Formula; Symmetry; Case; Method; Remark; Result
half-Heusler MgNiSb; -; -; PBEsol + Boltzmann transport; the same calculation in r2SCAN missed its lab check; "phonon-limited resistivity at 295 K 7.96 μΩ cm; phonon-limited resistivity at 373 K 10.3 μΩ cm; phonon-limited resistivity at 673 K 18.9 μΩ cm"
TaSi2; P6222; Mn on Ta's site; optB86b-vdW on r2SCAN geometries; -; magnetic moment of Mn 1.03 μB
beta-Si3N4; #176; complex formed by interstitial O and interstitial H, charge +1, atom: N with 1 O at 1.49 Å and 3 Si at 1.88 to 1.89 Å, 1.5 Å from the defect; PBEsol ΔSCF on r2SCAN geometries; "such values missed their lab check; less sure, as charge may have moved towards the hole"; "core-level N 1s binding-energy shift (relative to the same site in the perfect crystal) 3.64 eV; core-level N 1s binding-energy shift (relative to the mean over N's sites in the perfect crystal) 3.74 eV"
Mo(110), with half a layer of O in threefold hollows (2×1); -; "C atom (in C5H7O2; bonded to 3 H and C; one of 2 alike) of reacted acetylacetone (enol) (split into C5H7O2 (on Mo) and H (on Mo)), coverage 0.89 per nm²"; PBEsol ΔSCF on r2SCAN+rVV10 geometries; "not checked against measurements; other products may be lower"; core-level C 1s binding-energy shift (relative to C bonded to 3 H and C in gaseous Hacac, 1.49 Å from its heavy neighbour, after adding the adsorbate-free surface's work function) -0.87 eV
the gas-phase reaction TiEtCl3 → TiHCl3 + C2H4; -; -; r2SCAN-D4//PBE0-D3(BJ); not checked against measurements; reaction enthalpy at 298 K 161.0 kJ/mol
Ge; -; substitutional H dopant; HSE; -; "distance from the H atom to its nearest neighbour, Ge (charge -3) 1.53 Å; displacement of the H atom from the lattice site (charge -3) 1.16 Å"
bare W(110); -; Cl atom (bonded to 3 W of the surface) of reacted TaCl5 (split into Cl4Ta (on W) and Cl (on W)), coverage 0.88 per nm²; PBEsol ΔSCF on r2SCAN+rVV10 geometries; "not checked against measurements; other products may be lower"; core-level Cl 2p3/2 binding-energy shift (relative to Cl bonded to Ta in gaseous TaCl5, the mean over its unlike such atoms, after adding the adsorbate-free surface's work function) -1.44 eV
dissociation step *CCHCCHCO → *CHCCHC + *CO on the (0001) facet of Ru; -; -; harmonic transition-state theory on optB88-vdW//rev-vdW-DF2; the same calculation in rev-vdW-DF2 missed its lab check on barriers; "log10 of the forward rate constant in s⁻¹ (200 °C) 4.2; log10 of the forward rate constant in s⁻¹ (300 °C) 5.9; log10 of the forward rate constant in s⁻¹ (400 °C) 7.1; log10 of the backward rate constant in s⁻¹ (300 °C, per site at unit coverages) 0.3"
otherwise H-covered Si(110); -; "band of the Si-Cl stretch of Cl bonded to Si (mixed with the motion of the slab's own bonds; one mode per cell) at the reacting site after the step SiHCl3(g) → SiHCl2* + Cl* (at two bonded surface atoms (bare Si and bare Si)), 1.3 nm² cell"; rev-vdW-DF2; the product may have lower forms; harmonic wavenumber 495 cm-1
dissociative electron attachment to gas-phase Pd(CO)4 producing Pd(CO)3⁻ and CO; -; -; PBE0-D3(BJ)//ωB97X-D3(BJ); not checked against measurements; thermochemical threshold energy at 0 K -0.49 eV
gas-phase ion-pair formation e⁻ + MoCl2(OEt) → MoCl2⁻ + OEt⁺ (rearranged) + e⁻; -; -; CCSD(T)//ωB97X-D3(BJ); not checked against measurements; thermochemical threshold energy at 0 K 7.84 eV
initially bare NiSi(010), in the setting Pnma, whose b is the shortest axis, after adsorbing 28.3 H per nm²; -; 1.13 nm² cell; r2SCAN+rVV10; "a rebuilt layer, which a real surface needn't reach; the starting surface has a lower form"; "mean Bader charge before the modification (lifted surface Si bonded to 4 H of the added atoms) 0.29 e; mean Bader charge after the modification (lifted surface Si bonded to 4 H of the added atoms) 2.41 e; mean length of the intact back bonds to Ni before the modification (lifted surface Si bonded to 4 H of the added atoms) 2.307 Å; mean length of the intact back bonds to Ni after the modification (lifted surface Si bonded to 4 H of the added atoms) 2.346 Å"
C54-TiSi2(111) slab with one Pt atom substituted at the Ti site 4.7 Å below its Si-terminated surface; -; axes a < b < c; r2SCAN+rVV10 on rescaled rev-vdW-DF2 geometries; "the same calculation in rev-vdW-DF2 missed its lab check on pure metals; the clean surface is partly reconstructed"; substitution energy (Pt taken from solid Pt, Ti returned to solid Ti) 1.55 eV
bixbyite Sc2O3; -; H atom occupying an O lattice site; DD-RSH-CAM; this method missed its lab check on levels; "zero phonon line (hole capture at charge 0) 6.10 eV; relaxation energy (hole capture at charge 0) 1.12 eV; mean phonon energy (hole capture at charge 0) 71 meV; lower bound on the Huang Rhys factor (hole capture at charge 0) 15.7; classical barrier to nonradiative capture (hole capture at charge 0) 5.56 eV; emission peak if radiative (hole capture at charge 0) 4.98 eV"
Ti(C2H4)CpCl2 adsorbed on Al-terminated Al3Ti(110); -; -; rev-vdW-DF2; "this method missed its lab check; some starts fell apart, so it may be short-lived"; formation energy (against Ti(s), CH4(g), HCl(g) and H2(g)) 3.22 eV
Pca21-phase ZrO2 doped with 12.5% Al and 6.25% Ti (cation-site basis) and containing 3.12% compensating O vacancies (O-site basis); -; stress-free, one quasi-random Zr26Al4Ti2O62 cell, uniform polarization reversal with the polar and spacer layers swapping roles; HSE06 on r2SCAN+rVV10 geometries; not checked against measurements; switching barrier 23.8 meV per formula unit
AlClF2 adsorbed on Al-terminated γ-TiAl(110); -; -; optB88-vdW//rev-vdW-DF2; the same calculation in rev-vdW-DF2 missed its lab check; "adsorption energy (negative if bound) -2.24 eV; formation energy (against Al(s), HCl(g), HF(g) and H2(g)) -6.05 eV"
CuAl2; I4/mcm; free-standing 1.7 nm thick (100) film, 17 atomic layers, both faces Al-terminated and cut 1.09 Å above the next Al layer, 300 K, current along [010]; PBEsol on rescaled r2SCAN geometries; not checked against measurements; "ballistic conductance per width (Fermi level shifted by -0.2 eV) 17.2 G₀/nm; ballistic conductance per width (Fermi level shifted by -0.1 eV) 17.1 G₀/nm; ballistic conductance per width (Fermi level shifted by +0.1 eV) 18.5 G₀/nm; ballistic conductance per width (Fermi level shifted by +0.2 eV) 18.8 G₀/nm"
single hydrogen atom at an oxygen vacancy site in amorphous In-Ga-Zn oxide, cation ratio In:Ga:Zn = 4:1:1; -; mean over sites; HISS; "a learned potential made the glass; not checked against measurements; leaves out levels buried in the valence band, so may be too shallow; some of its traps are shallow in r2SCAN, and may ionise in a larger cell"; filled Kohn-Sham defect level relative to the conduction band minimum (charge -1) -1.22 eV
the gas-phase dissociative electron attachment e⁻ + GaBr2 → GaBr⁻ + Br; -; -; B2GP-PLYP-D3(BJ)//ωB97X-D3(BJ); not checked against measurements; thermochemical threshold energy at 0 K 1.28 eV
one Ru atom filling a single Sc vacancy 2.6 Å beneath the Al/Sc-terminated (111) facet of Al3Sc; -; -; r2SCAN+rVV10 on rescaled rev-vdW-DF2 geometries; the same calculation in rev-vdW-DF2 missed its lab check on pure metals; "substitution energy (Ru taken from solid Ru, Sc returned to solid Sc) 0.88 eV; segregation energy (from the like site 4.9 Å deep, negative if this site is favored) -0.77 eV"
In-Ga-O in the amorphous phase (In:Ga at. ratio 1:1); -; "O atom (bonded to 4 In; 3.26 Å from the defect) at interstitial H (charge +1; as a hydroxyl; nearest metals Ga at 2.4 Å, In at 2.7 Å, Ga at 2.8 Å, In at 2.9 Å and In at 3.1 Å)"; r²SCAN; "not checked against measurements; a learned potential made the glass; includes a lasting rearrangement of the glass; without the cell's charged background, about 0.2 eV higher per unit of positive charge; with the core hole its sign may differ"; "initial-state O 1s binding-energy shift (relative to its element's mean in the defect-free film) 0.20 eV; initial-state O 1s binding-energy shift (relative to the same atom without the defect) -0.01 eV"
gas-phase silylation MoH2Cp2 + SiH4 → MoH2(SiH3)Cp + CpH; -; -; PW6B95-D3(BJ)//ωB97X-D3(BJ); not checked against measurements; reaction enthalpy at 298 K 263.8 kJ/mol
an N vacancy near the interface of Al2O3 on Al0.25Ga0.75N(0001); -; 6.1 Å into the Al0.25Ga0.75N from interface 2, the N face, (000-1), of Al0.25Ga0.75N against Al2O3, total charge +2, reaction: H in the N vacancy → the vacancy + H on a nearby anion; r2SCAN + harmonic transition-state theory; "one path at one site in one model; the products have a lower arrangement; only H's modes are counted; no tunnelling; not checked against measurements"; "kinetic isotope effect on the reverse rate, hydrogen over deuterium (at 125 °C) 3.9; kinetic isotope effect on the reverse rate, hydrogen over deuterium (at 400 °C) 2.3"